First-principles data

r2SCAN meta-GGA gives 3C-SiC (space group F-43m) with 1.56% of the Si atoms replaced by Be (7.6×10²⁰ cm⁻³) (periodic array of neutral dopants, at the undoped r2SCAN lattice, site symmetry 3m) (remark: not checked against measurements; another form is close in energy, and other methods may prefer it) an average Be nearest-neighbor distance of 1.936 Å, a shortest Be nearest-neighbor distance of 1.837 Å, a largest distance from Be to a nearest neighbor of 2.235 Å, a displacement Δr of Be relative to the host lattice site of 0.21 Å, a magnetic moment per impurity atom of 1.1 Bohr magnetons and an avg. NN bond length of the replaced host atom (undoped) of 1.887 Å.